Calculated properties

DFT-LDA predicts that the (100) surface of PbSn4Se5 (space group C2/m) (6.1 Å film) (remark: doubtful: it includes the strain energy of another functional's geometry) has a surface energy per unit area of 0.53 J/m2.
r²SCAN gives the La2SrP(11-20) surface (space group R3m) (4.1 Å thin film) a surface energy per unit area of 0.74 J/m2.